DFT results

amorphous La2O3, reaction La-O + NH3 → La-NH2 + H-O of one molecule with one La-O bond, at one 2.46 Å bond picked as typical, with the attacked La bonded to 7 O, and the leaving O to 4 La at angles of 104°, 106° and 135° to the bond, in the product by r²SCAN+rVV10 (remark: a learned potential made the glass; other bonds change too; the attacked bond doesn't fully break) -> distance from the attacked La to the leaving O 2.65 Å, distance from the attacked La to the molecule's N 2.79 Å, distance from the molecule's N to the transferred H 3.81 Å, distance from the leaving O to the transferred H 0.99 Å